Computed values

Mo5O12 (Ia-3d) by r2SCAN+U, for its lowest face => surface formation energy per unit area 0.79 J/m^2, E_vac − E_VBM for this surface 6.40 eV